First-principles data

Si-Si cleavage step of a-Si etching by aqueous HF$_{2}$⁻ (modeled at SiH$_{2}$-SiH$_{2}$ in the ring cluster SiH$_{2}$(SiH$_{2}$)$_{4}$), associative attack at 1 molar etchant, with 3 more water molecules included explicitly / PBE0-D3(BJ)/SMD//B3LYP-D4 (remark: this method missed its lab check; no saddle was found, so a constrained structure stands in for it) / Gibbs free energy of the third transition state (Si–F bond formation with 2 H transfers) relative to the separated reactants at 25 °C: 91.6 kJ mol⁻¹
cubic magnesia(210) surface (space group Fm$\bar{3}$m), 15.9 Å slab, cut between atomic planes 0.94 Å apart, with Mg and O outermost on both sides, reconstructed in a cell of 4.20 × 9.38 Å, for the outermost O atom / r²SCAN / q$_{Bader}$: -1.67 e / d$_{min}$(O-Mg): 2.033 angstrom
gas-phase abstraction Ru(C2H5)Cp(CO)2 + OH → Ru(CH3CH)Cp(CO)2 + H2O / PBE0-D3(BJ)//ωB97X-D3(BJ) (remark: the same calculation in ωB97M-V missed its lab check on transition metals' reaction enthalpies) / 298 K reaction enthalpy: -89.8 kJ mol⁻¹
the aqueous cleavage of the Si-O bond of SiF3-OSiH3 (a cluster model of SiO2) by water (helped by F⁻), 3 further explicit waters, etchant at 1 mol/L, associative path / r2SCAN-D4/SMD//B3LYP-D4 (remark: this method missed its lab check; the change with temperature is unreliable) / log10 of the reaction rate per bond in 1/s from the Eyring equation at 80 °C with 1 M etchant: 4.9
NbC (space group Fm-3m), Ru migration by the vacancy mechanism, on C's site, paired with a vacancy of C / optB86b-vdW on r2SCAN geometries (remark: not checked against measurements; activation energies built on it missed their lab check) / E$_{m}$ (3D): 2.43 eV / highest saddle-point energy for solute jumps, relative to the most stable solute–vacancy pair: 1.27 eV
Cl occupying Si sites at the (211) twin boundary of C11b WSi$_{2}$, substitutional at a Si site 2.5 Å from the GB plane, one solute per 0.85 nm² / r²SCAN (remark: not checked against measurements) / solute binding energy relative to a substitutional site in bulk WSi$_{2}$, negative if bound: -0.71 eV
CH$_{3}$I adsorbed on the hydroxylated α-Al$_{2}$O$_{3}$ (0001) surface (15.3 bridging OH nm⁻²), molecularly adsorbed at 0.73 per nm² / r2SCAN+rVV10 / Q$_{Bader}$(adsorbate), net: 0.00 e / adsorption-induced vacuum level shift: -0.22 eV
dissociative electron ionisation of an isolated BCl(OH) molecule into BCl⁺, neutral OH and 2 outgoing electrons / r2SCAN-D4//ωB97X-D3(BJ) (remark: not checked against measurements) / thermochemical threshold at 0 K: 14.47 eV
TiI3 adsorbed on Si-terminated C49-TiSi2(021) (axes a < c < b) / r2SCAN+rVV10//rev-vdW-DF2 (remark: the same calculation in rev-vdW-DF2 missed its lab check on binding energies) / adsorption Gibbs free energy ΔG$_{ads}$(T, p) at T = 200 °C and p = 10 Pa, harmonic approximation: -1.38 eV / adsorption Gibbs free energy ΔG$_{ads}$(T, p) at T = 300 °C and p = 10 Pa, harmonic approximation: -1.09 eV / adsorption Gibbs free energy ΔG$_{ads}$(T, p) at T = 400 °C and p = 10 Pa, harmonic approximation: -0.81 eV
amorphous multicomponent oxide with In, Ga and Zn cations in a mole ratio of 3:2:1, Ga atom (neighbours O at 1.87, 1.91, 1.93 and 2.31 Å; H at 1.56 Å; nearest metal Ga at 2.97 Å; 1.56 Å from the defect) at interstitial H (charge -1; as H on metal; nearest metals Ga at 1.6 Å, In at 2.5 Å, In at 2.7 Å, Ga at 3.2 Å and Ga at 3.3 Å) / HSE06 ΔSCF on r2SCAN geometries (remark: not checked against measurements; a learned potential made the glass; usually not the lowest form at this charge; includes a lasting rearrangement of the glass; without the cell's charged background, about 0.2 eV higher per unit of positive charge) / core-electron binding energy shift ΔCEBE of Ga 2p from the Ga mean in the defect-free film: -0.25 eV
HNMe2 adsorbed on Si(100)-(2×1), with one H on each dimer atom, molecularly adsorbed at 0.85 per nm² / r2SCAN+rVV10 / Q$_{Bader}$(adsorbate), net: 0.01 e / adsorption-induced vacuum level shift: -0.33 eV
gaseous SbO, name: antimony monoxide / CCSD(T)//ωB97X-D3(BJ) (remark: not checked against measurements) / vertical IP: 7.93 eV / adiabatic ionization energy (AIE): 7.98 eV / vertical electron affinity EA_v: 1.33 eV / adiabatic electron affinity EA_ad: 1.46 eV / anion vertical electron detachment energy (VEDE): 1.44 eV